SrMg6Sn2 (P4/mmm), Sb substituting for Sn, 1 in 8; LDA (remark: doubtful); density of states within about 0.4 eV of the Fermi energy: 0.379 states/eV per atom
MgCu2Zn6 (C2/m); LDA; density of states within about 0.4 eV of the Fermi energy: 0.278 states/eV per atom
tetragonal MgZr₃Ti₂ intermetallic (P4/mmm); EV93; density of states within about 0.4 eV of the Fermi energy: 1.113 states/eV per atom
B1 ZrC, Li_{Zr} center, site fraction 1/16; PBEsol; density of states within about 0.4 eV of the Fermi energy: 0.270 states/eV per atom
β-Nb₂C (P3̄1m), Rh_{Nb} center, site fraction 1/18; r²SCAN; density of states within about 0.4 eV of the Fermi energy: 0.427 states/eV per atom
tetragonal BaGa₄ intermetallic (I4/mmm), Sr_{Ba} center, site fraction 1/5; r²SCAN; density of states within about 0.4 eV of the Fermi energy: 0.238 states/eV per atom
tetragonal VNi₁₄Ga intermetallic (P4/mmm); r²SCAN (remark: doubtful); density of states within about 0.4 eV of the Fermi energy: 0.995 states/eV per atom; near-EF spin polarization: -64.12 %; maximum site-projected spin moment: 0.957 Bohr magnetons
hexagonal InTi₄GeC₂ (P6̄m2), neutral V_{Ti} center (site 1 of 2), 32-atom supercell; SCAN+rVV10 (remark: doubtful: the average over energy may be far from the value at the Fermi level itself, and can even change the other way); density of states within about 0.4 eV of the Fermi energy: 0.387 states/eV per atom
monoclinic WMo₂Al₈ intermetallic (C2/m), Ga_{Al} center (next to 8 Al, 3 Mo and 1 W), site fraction 1/24; WC; density of states within about 0.4 eV of the Fermi energy: 0.204 states/eV per atom
V6WMo (Amm2), neutral Mo vacancy, 32-atom cell; optB88-vdW; density of states within about 0.4 eV of the Fermi energy: 1.348 states/eV per atom
cubic Zr₆InAl intermetallic (Pm3̄), Ga_{Al} center, site fraction 1/4; PBEsol; density of states within about 0.4 eV of the Fermi energy: 1.099 states/eV per atom
tetragonal TaNbRu₆ intermetallic (I4/mmm), Pb_{Ta} center, site fraction 1/4; r2SCAN+SOC; density of states within about 0.4 eV of the Fermi energy: 1.086 states/eV per atom
TaV2Pt (Ama2); PBEsol; density of states within about 0.4 eV of the Fermi energy: 1.200 states/eV per atom; energy of mixing ΔE_mix (reference states: V₃Pt and Ta₃Pt, both in space group Pm3̄n): 26.10 meV/atom
hexagonal plutonium chloride PuCl₃ (P6₃/m); PBEsol (remark: doubtful); density of states within about 0.4 eV of the Fermi energy: 1.760 states/eV per atom; near-EF spin polarization: 100 %
hafnium titanium telluride Hf₂TiTe₆, two-dimensional crystal; HSEsol (remark: doubtful); density of states within about 0.4 eV of the Fermi energy: 0.192 states/eV per atom
monoclinic zirconium nitride Zr₆N (C2/m); optPBE-vdW; density of states within about 0.4 eV of the Fermi energy: 0.952 states/eV per atom